Computed values

We ran DFT-HSE06 on Tb5O4(SeO3)2Cl3 (space group C2/m) (remark: 4f levels left out) and found that its calculated minimum direct band gap is 5.56 eV.

When Ti3Ni12Si (space group P4/mmm) is calculated with DFT-r2SCAN, the atomic volume is 11 Å3/atom.